Simulation summary

With SevenNet-0 (machine-learned potential), we obtain for a neutral potassium monovacancy in K2 Nb1 O6 Ta1 in Fm-3m (40-atom cell, μi = μi(pure element)) a formation enthalpy of 3.22 eV.
Calculations on an ultrathin sheet of Bi1 Sb1 Se3 with PBE+D3(BJ) yield a direction-averaged hole mass mh (harmonic mean) of 1.428 mₑ.
With r2SCAN meta-GGA, we obtain for Au5 Cu1 Sn6 in P-3m1 an electronic DOS in a window of about ±0.4 eV centered on the Fermi energy of 0.312 states/eV per atom.
Calculations on a lead dopant on an indium site (site 2 of 2) in rhombohedral indium monoselenide (on 1 of 14 sublattice sites) with PBE+D3(BJ) (remark: doubtful) yield a total magnetic moment per cell of 0.479 μB and a largest single-site spin moment (m_max) of 0.068 μB.